First-principles data

Compound & Symmetry & Theory & ion-clamped dielectric constant (r²SCAN) \\
\hline
CdAg$_{2}$GeTeSe$_{3}$ & P1 & r2SCAN meta-GGA & 8.97 \\
ordered AlSb$_{0.125}$As$_{0.875}$ & F$\bar{4}$3m & r2SCAN meta-GGA & 8.53 \\
SrMg(CO3)2 & R-3 & r2SCAN meta-GGA & 2.63 \\
strontium zirconium oxide (SrZr$_{2}$O$_{5}$) & Pnma & r2SCAN meta-GGA & 3.84 \\